amorphous indium-gallium oxide (2:1 In:Ga), O atom (bonded to 2 In and 1 Ga; 3.48 Å from the defect) at an O vacancy holding one H (charge +1; as H on metal; the missing O was bonded to 2 In and 1 Ga; nearest metals Ga at 2.0 Å, In at 2.1 Å, In at 2.2 Å, In at 3.4 Å and In at 3.6 Å) by HSE06 on r2SCAN geometries (remark: such values missed their lab check; a learned potential made the glass; includes a lasting rearrangement of the glass) -> quadrupole coupling C_Q of ¹⁷O 4.83 MHz
reaction Ru(cymene)(chd)* → Ru(chd)* + cymene* on Ru(0001) precovered with 3.8 NH per nm², 1.59 nm² cell, chd: 1,3-cyclohexadiene, cymene: p-cymene by rev-vdW-DF2 (remark: DFT didn't follow the whole path; the saddle is mainly another motion than the bond's breaking) -> Ru-C distance in the transition state (breaking bond) 2.24 Å, magnitude of the transition state's imaginary frequency (rigid slab) 49 cm-1, net Bader charge on the adsorbate in the transition state -0.52 e, zero-point correction to the forward barrier -0.21 eV
rock-salt ZnO co-doped with 16.7 at.% Na and 16.7 at.% In (cation basis), stress-free, Zn₃₂Na₈In₈O₄₈ SQS supercell, one configuration by GGA-PBEsol (remark: not checked against measurements) -> lattice constant a 4.382 Å
β-Si₃N₄(0001) (NH₂: 6.0 nm⁻², NH: 6.0 nm⁻²), band of the antisymmetric N-H stretch of weakly hydrogen-bonded NH2 bonded to Si (one mode per cell) at the reacting site after the step Ru(chd)(CO)3 → Ru(chd)(CO)2* + CO (chd = 1,3-cyclohexadiene), computational cell 1.5 nm² in area by rev-vdW-DF2 (remark: such values missed their lab check in r2SCAN+rVV10; the product may have lower forms) -> harmonic wavenumber 3513 cm-1